Task: estimate the PBEsol result for BaSc₂HfO₆ (P4/mmm, No. 123).
Answer: ΔH_f -2.98 eV per atom

Q: What does r2SCAN+rVV10 give for C₅H₃Br₂N (Fmm2, No. 42)?
A: The atomic volume is 14.1 Å³/atom.

Q: What does RPA@PBEsol give for LiTiSe₂ (R3̄m, No. 166) (remark: doubtful: it includes the strain energy of another functional's geometry)?
A: The ΔH_f is -1.35 eV per atom.

Task: estimate the SCAN result for delta′-NbN (P63/mmc) (at 1.5 GPa).
Answer: density of states within about 0.2 eV of the Fermi energy 0.293 states/eV per atom and Fermi velocity averaged over the Fermi surface 4.426 10⁵ m/s